First-principles data

| Compound | Symmetry | Case | Method | Remark | Result |
|---|---|---|---|---|---|
| MoWS2Te2 | P-6m2 | neutral hydrogen interstitial (H(i)), 24 atoms/cell | DFT-PBE | doubtful | net spin moment of the cell 0.000 μB; largest spin moment on one atom 0.000 μB |
| CuLiPO4 | P-1 | fluorine replacing oxygen (F(O)) (site 3 of 8), 1 out of 16 | PBEsol+D3 | - | net spin moment of the cell 1.074 μB; largest spin moment on one atom 0.556 μB |
| FeVN2 | P-4m2 | manganese replacing vanadium (Mn(V)), 1 out of 8 | DFT-PBEsol | doubtful | net spin moment of the cell 0.856 μB |
| ordered AlAs0.5P0.5 | P-4m2 | neutral aluminum-on-arsenic antisite defect (Al(As)), 32 atoms/cell | DFT-PBE | doubtful: the moment doesn't fit the electron count, so bands are partly filled on this k-mesh | net spin moment of the cell 1.81 μB; largest spin moment on one atom 0.177 μB |
| GaIn2AsSb2 | Pm | neutral indium-on-arsenic antisite defect (In(As)) (next to 2 Ga and 2 In), 24 atoms/cell | DFT-PBE | doubtful | net spin moment of the cell 0.217 μB; largest spin moment on one atom 0.025 μB |
| Al6PAs5 | P3m1 | lead replacing aluminum (Pb(Al)) (site 5 of 6), 1 out of 18 | PBE+D3(BJ) | doubtful | net spin moment of the cell 0.249 μB; largest spin moment on one atom 0.028 μB |
| paraelectric SbSI | - | tin replacing antimony (Sn(Sb)), 1 out of 8 | rev-vdW-DF2 | doubtful: the moment doesn't fit the electron count, so bands are partly filled on this k-mesh | net spin moment of the cell 0.664 μB; largest spin moment on one atom 0.125 μB |
| InS | - | phosphorus replacing sulfur (P(S)) in a sheet, x_P = 12.5% | DFT-PBEsol | doubtful | net spin moment of the cell 0.994 μB |
| TaLi5O5 | C2/m | tungsten replacing tantalum (W(Ta)), 1 out of 6 | DFT-PBEsol | - | net spin moment of the cell 1 μB |
| In4TeSeS2 | P3m1 | antimony replacing sulfur (Sb(S)) (site 2 of 2), 1 out of 8 | DFT (LDA) | doubtful | net spin moment of the cell 0.001 μB; largest spin moment on one atom 0.000 μB |
| fluorite CdF2 | - | neutral cadmium vacancy (V(Cd)), 24 atoms/cell | WC | - | net spin moment of the cell 1.995 μB; largest spin moment on one atom 0.155 μB |
| AlGaIn2N4 | P3m1 | neutral indium vacancy (V(In)) (site 1 of 2), 32 atoms/cell | DFT-PBE | - | net spin moment of the cell 3 μB; largest spin moment on one atom 0.506 μB |